Na2LiF3 (C2/c, No. 15) by PBEsol -> ΔHf -2.75 eV atom⁻¹
Th2RhAu (P21/m, No. 11) by anisotropic Eliashberg theory in r2SCAN -> Tc within anisotropic Migdal-Eliashberg theory at the r2SCAN level 0.4 K
Nd2TiN2S2 (Fmm2, No. 42) by r2SCAN -> ΔHf -2.06 eV atom⁻¹
Na5Mg7Ag2Sb7 (Pm, No. 6), temperature: 300 by self-consistent phonons (a learned potential corrected by r2SCAN, on DFT's structure as the potential relaxed it when warm) -> static ω_min in the supercell (SCPH, r2SCAN-corrected ML potential, T = 300 K) 21 cm⁻¹, SCPH static frequency of the lowest cell-doubling phonon at 300 K with an r2SCAN-corrected MLIP 21 cm⁻¹, static frequency of the lowest Γ-point optical phonon at 300 K from SCPH with an r2SCAN-corrected potential 27 cm⁻¹, static frequency of the softest zone-centre optic mode, when that mode is polar, from SCPH at 300 K using an r²SCAN-corrected interatomic potential 27 cm⁻¹, anharmonicity measure σ including zero-point motion at 300 K from SCPH with an r2SCAN-corrected potential 0.29, volume at 300 K from SCPH with an r2SCAN-corrected machine-learned potential 26.27 Å³ per atom
AlVO4 (aluminum vanadate) (Fd-3m, No. 227) by r2SCAN -> crystal density 3.60 g/cm^3, energy above the lowest-energy combination of other phases 164 meV/atom, cohesive energy of the solid 5.97 eV atom⁻¹
FrLaO2 (R3m, No. 160) by HSE06 -> ΔHf -2.51 eV atom⁻¹
LiBeBr3 (P42/mnm, No. 136) by r2SCAN+rVV10 -> magnetic moment per atom 0.00 μB per atom
AlRhO3 (R3m) by r2SCAN -> static εr 9.9
ZnSnSb2 (zinc tin antimonide) (I-42d, No. 122) by HSE06 -> calculated band gap Eg 0.49 eV [expt.: band gap 0.4 eV (chalcopyrite, 298 K)]
Li3BN2 (lithium boron nitride) (I4/mmm, No. 139) by r2SCAN+rVV10 -> crystal density 1.67 g/cm^3, energy above the lowest-energy combination of other phases 173 meV/atom, cohesive energy of the solid 4.27 eV atom⁻¹ [expt.: Li3BN2 (α, tetragonal, P42212): density 1.747 g/cm³ (calculated from X-ray cell)]
LaAuSiH (P3m1, No. 156) by PBEsol -> magnetic moment per atom 0.00 μB per atom
LaTiNbO6 (Cm, No. 8) by r2SCAN -> atomic volume 13.9 Å³ per atom
KSr2SbTe4 (C2/m, No. 12) by r2SCAN+rVV10 -> ΔHf -1.25 eV atom⁻¹
NaLaHgI6 (P3, No. 143) by PBE -> magnetic moment per atom 0.00 μB per atom
Pt3Ga2Al3Si (Imm2, No. 44) by PBEsol -> crystal density 9.15 g/cm^3, Fermi-level density of states 0.36 per eV per atom
half-Heusler VRuSb (F-43m, No. 216) by Boltzmann equation in r2SCAN -> average lattice thermal conductivity at 300 K (r2SCAN) 16.8 W/(m·K)
LiTm2PS2 (R3m) by r2SCAN -> ΔHf -2.02 eV atom⁻¹
CsNaLiCl3 (Imm2) by r2SCAN -> atomic volume 27.2 Å³ per atom
TiNb2Re (F-43m, No. 216) by r2SCAN, from the Fermi surface -> mean free-carrier plasma frequency ωpl 7.15 eV
BaPtV2O8 (C2/m) by HSE06 -> calculated Eg^dir 3.47 eV
K2IrH6 (Fm-3m, No. 225) by r2SCAN -> crystal density 3.36 g/cm^3, cohesive energy of the solid 2.76 eV atom⁻¹
α-TiO (C2/m) by r2SCAN+rVV10 (remark: the magnetic order is undecided) -> maximum local moment m_max 0.20 μB, magnetisation μ0M 0.00 T, unsigned degree of spin polarisation at EF 0.0 %, magnetic energy difference ΔE = E_other − EFM (lowest-energy other order) -2 meV per magnetic atom
K2TeSe2 (Cmc21, No. 36) by r2SCAN -> calculated Eg^dir 1.09 eV
NbNi2Rh (Pmmn) by r2SCAN -> atomic volume 12.9 Å³ per atom
Tl2BaF4 (I4/mmm, No. 139) by r2SCAN -> magnetic moment per atom 0.00 μB per atom
Na3TeF (Pm-3m) by HSE06+D3 -> calculated band gap Eg 3.59 eV
PtUO4 (Immm, No. 71), temperature: 600, doping: 20 by r2SCAN's bands with HSE06's correction to the gap (with spin-orbit coupling) -> calculated CBM − VBM energy difference with spin-orbit interaction (negative for overlap) 1.61 eV
LuCdCCl (P-3m1) by r2SCAN+rVV10 -> atomic volume 18.6 Å³ per atom
Zn4Si2O7(OH)2·H2O (Imm2, No. 44) by r2SCAN -> crystal density 3.48 g/cm^3, energy above the lowest-energy combination of other phases 14 meV/atom, cohesive energy of the solid 4.53 eV atom⁻¹ [expt.: density 3.4 g/cm³ (hemimorphite)]
GaAl2Se3Br2 (P-3m1, No. 164), element: Se by r2SCAN -> mean screening shift of the Se 3d5/2 core level 1.00 eV
calcite-type aluminum orthoborate by HSE06 -> calculated Eg^dir 8.09 eV, crystal density 3.61 g/cm^3, energy above the lowest-energy combination of other phases 26 meV/atom
NiGeSe (Pmn21, No. 31) by r2SCAN -> crystal density 6.97 g/cm^3, cohesive energy of the solid 4.00 eV atom⁻¹, Fermi-level density of states 0.252 per eV per atom